* Ru(C6H6)(CHD)/O2/H2 thermal ALD process for Ru on Ru(10-11), doses: 10 Pa for 2 s then 100 Pa for 10 s then 100 Pa for 10 s, with 5 s purges, chd: 1,3-cyclohexadiene: a mean-field microkinetic model on r2SCAN+rVV10//rev-vdW-DF2 (worse than guessing on published processes) (remark: this model missed its lab check; the model has no sink for the precursor's carbon, so any that stays limits growth; saturation is unsure, as dense layers rebuild the surface; the window has gaps; near this end, growth that counts as self-limited may still rise with the dose) lower limit of the ALD temperature window (scanned from 50 to 400 °C) 125 °C